* Na10CuAgAs4 (P2/m): DFT (PBEsol) onset of strong absorption (10 per μm) 1.495 eV, reflectance at 589 nm 37.38 %, refractive index at 589 nm 3.467, extinction coefficient at 589 nm 1.481, refractive index at 193 nm 0.787, extinction coefficient at 193 nm 1.623
* TiMo4S8Se2, neutral antisite Se on the Mo sublattice (SeMo) (site 3 of 4) in a sheet, 30-atom cell, from the pure elements: MS-PBEl (remark: doubtful: it includes the strain energy of another functional's geometry) defect formation energy 5.9 eV
* Ti2CSi (P63/mmc), neutral C interstitial, 32-atom cell, from the pure elements: DFT (PBEsol) defect formation energy 0.9 eV
* Sc3MnNi2 (P4/mmm), (110) surface, 6.6 Å film: DFT (PBEsol) work function 3.6 eV
* RuPt2Au (R-3m): r2SCAN meta-GGA energy of formation 0.1 eV/atom
* WP2 (Cmc21), (100) surface, 7.9 Å film: DFT (PBEsol) surface energy 2.7 J/m2
* Cr8Ru5, thin (10-11)-oriented layer, about 8 Å thick, with Fe for the outermost Cr: r2SCAN meta-GGA (remark: doubtful) theoretical band gap 0.0 eV
* K2Li2HfSe4 (C2/m): r2SCAN+rVV10+SOC theoretical smallest direct gap 1.343 eV